Simulation summary

amorphous phase of InGaZnO4 (270 K/ps quench), O atom (bonded to 3 In and 1 Zn; 2.43 Å from the defect) at an O vacancy holding two H (charge 0; as two H on metals; the missing O was bonded to 1 In, 1 Ga and 2 Zn; nearest metals Ga at 1.9 Å, Zn at 2.1 Å, Zn at 3.1 Å, In at 3.3 Å and In at 3.4 Å) / LAK on r²SCAN geometries (remark: such values missed their lab check; a learned potential made the glass; includes a lasting rearrangement of the glass) / quadrupole coupling C_Q of ¹⁷O -2.32 MHz